Calculated properties

At the PBEsol on rescaled r2SCAN geometries level, cleavage fracture along a (110) sheet of H_i defects in Nb (columbium) (Im-3m) (3.24 H atoms/nm² (1 per 4 primitive surface cells), charge-neutral supercell, cleaved between atomic layers 2.34 Å apart) shows a change in the relaxed work of separation per H atom (its segregation energy from the crystal to the new surface, negative if it embrittles) of -0.50 eV and a relative change in the relaxed work of separation (from the pure crystal's) of -5.7 %.